Computed values

molybdenum gallium carbide (Mo2GaC), thin (10-10)-oriented layer, about 8 Å thick
functional: WC
electron work function: 4.0 eV

tetragonal intermetallic HfZr2Ga2 (space group #127), Zn-on-Ga substitution, 1 in 12
functional: r2SCAN meta-GGA
D(E) averaged from about 0.4 eV below to about 0.4 eV above E_F: 1.005 states/eV per atom

pyrite-type O2Pb (space group #205), (001) face, 10.8 Å film
functional: r2SCAN meta-GGA
calculated electronic band gap: 0.3 eV
measured: bulk O2Pb (β, P42/mnm): optical gap 1.7 eV

tetragonal intermetallic V3PdCu (space group #107), (110) face, 4.2 Å film
functional: HSEsol
remark: doubtful: it includes the strain energy of another functional's geometry
γ_surf: 2.3 J/m2

tetragonal intermetallic Os4Ga (space group #87)
functional: DFT (PBEsol)
unit-cell parameter a: 6.051 angstrom
lattice parameter c: 3.825 angstrom
density: 19.70 g cm⁻³
mean nearest-neighbor separation: 2.662 angstrom
mean bond length at the Os site for 12-fold coordination: 2.704 angstrom

In2Al2AsSb3 (space group P1), (010) surface, 8.8 Å film
functional: r2SCAN meta-GGA
γ_surf: 0.5 J/m2

orthorhombic intermetallic Ta2TiMo5 (space group #69)
functional: TM
D(E) averaged from about 0.4 eV below to about 0.4 eV above E_F: 0.787 states/eV per atom

Pr2CuO4 (space group I4/mmm), (100) surface, 9.8 Å film
functional: DFT (PBEsol)
electron work function: 3.2 eV

SrRhZnIn (space group R3m), neutral Rh-on-In antisite, 32-atom cell
functional: r2SCAN meta-GGA
average outward displacement of the defect's nearest neighbors: -0.072 angstrom
maximum atomic displacement in the host lattice: 0.208 angstrom

rhombohedral lead tin oxide (Pb3SnO6) (space group #148)
functional: DFT (PBEsol)
effective mass of electrons: 1.81 m_0

orthorhombic intermetallic Pd6Au5Al (space group #71), (001) face, 18.7 Å film
functional: HISS
remark: doubtful: it includes the strain energy of another functional's geometry
γ_surf: 1.1 J/m2

trigonal tin telluride (SnTe2) (space group #164), (0001) face, 5.7 Å film
functional: MS-PBEl
IP: 5.5 eV

intermetallic Y6MnSn2, thin (10-10)-oriented layer, about 14 Å thick (on the ordered crystal's own axes), with Pb for the outermost Sn
functional: r2SCAN meta-GGA
electron work function: 3.2 eV

HfCuZn (space group P-62m), (10-10) surface, 17.5 Å film
functional: r2SCAN+SOC
remark: doubtful: it includes the strain energy of another functional's geometry
γ_surf: 2.4 J/m2

orthorhombic strontium palladium nickel germanide (Sr2PdNi3Ge4) (space group #21), Al-on-Ge substitution (site 1 of 3), 1 in 12
functional: PET-MAD-S 1.6 (machine-learned potential)
substitutional energy: 0.1 eV

orthorhombic intermetallic Nb6WIr (space group #38), Sn-on-Nb substitution (site 2 of 4), 4.17% Sn
functional: HSE06 hybrid DFT
D(E) averaged from about 0.4 eV below to about 0.4 eV above E_F: 0.493 states/eV per atom

rhombohedral intermetallic Fe2Co3Ni2 (space group #160), Rh-on-Co substitution (next to 9 Co and 3 Fe), 16.7% Rh
functional: r2SCAN meta-GGA
remark: doubtful: two programs disagree under PBEsol
lattice parameter c: 43.20 angstrom

rhombohedral silver lead manganese chloride (Ag2PbMnCl6) (space group #148)
functional: BEEF-vdW
largest atomic spin magnetic moment: 4.482 μ_B

La8Ge5Sb (space group I-4), neutral La vacancy (3-fold site), 28-atom cell
functional: MS2
remark: doubtful
D(E) averaged from about 0.4 eV below to about 0.4 eV above E_F: 0.579 states/eV per atom

rhombohedral intermetallic CoNi2Sn4 (space group #166)
functional: DFT (PBEsol)
heat of formation: -0.2 eV atom⁻¹

monoclinic intermetallic Rh2Cu5 (space group #15), (110) face, 8.3 Å film
functional: r2SCAN+D3(BJ)
γ_surf: 2.6 J/m2

monoclinic vanadium telluride (V2Te3) (space group #12), 2D sheet, 2 layers
functional: BEEF-vdW
electron work function: 4.8 eV

tetragonal potassium yttrium telluride (KYTe4) (space group #125)
functional: MS1
effective mass of electrons: 0.48 m_0

tetragonal lanthanum yttrium gallium nitride (La2YGaN) (space group #123), neutral Ga on the La site, 30-atom cell, from the pure elements
functional: r2SCAN meta-GGA
remark: doubtful: the cell's symmetry or starting geometry may have kept it from a lower structure
formation energy: 2.3 eV

MgCo2AsP (space group Fmm2)
functional: r2SCAN meta-GGA
calculated electronic band gap: 0.0 eV

W2MoSe2Te4 (space group P3m1), neutral Mo vacancy, 36-atom cell
functional: HSE06 hybrid DFT
calculated energy separation between the highest filled and lowest empty states: 0.000 eV

LiCl (space group P63/mmc), (10-10) surface, 12.3 Å film
functional: PBEsol+D3(BJ)
electron affinity (EA): 1.9 eV

monoclinic intermetallic Co7Ga3 (space group #12), (110) face, 7.6 Å film
functional: DFT (PBEsol)
γ_surf: 2.4 J/m2

hexagonal hafnium zinc carbide (Hf2ZnC) (space group #194), Si-on-C substitution, 1 in 8
functional: r2SCAN meta-GGA
substitutional energy: 3.3 eV

rhombohedral ruthenium telluride (Ru3Te8) (space group #148), neutral O at an interstitial site, 33-atom cell
functional: r2SCAN meta-GGA
maximum atomic displacement in the host lattice: 0.196 angstrom

orthorhombic Cu2Lu2PbSe6Sr (space group #38)
functional: r2SCAN meta-GGA
remark: doubtful
effective mass of electrons: 0.62 m_0

intermetallic Ni4Zn, thin (110)-oriented layer, about 12 Å thick ({210} on the underlying cubic axes), with Pt for the outermost Ni
functional: BEEF-vdW
calculated electronic band gap: 0.0 eV